Calculated properties

Compound  Symmetry  Method  Isochoric specific heat at 298 K [J/(g K)]
Ba6TeS5  C2/m  r²SCAN+rVV10  0.260
LaC6N9  Cmcm  r2SCAN meta-GGA  0.745
Ag2BeGeSe4  I-4  r2SCAN meta-GGA  0.300
RbK3Au2As2  Pm  r²SCAN+rVV10  0.261